HSE gives Zr6TeSSe10 in P1, No. 1 (remark: doubtful: it includes the strain energy of another functional's geometry) an alloy formation enthalpy from the Cm parent compounds Zr3SSe5 and Zr3TeSe5 of 1.057 meV per atom.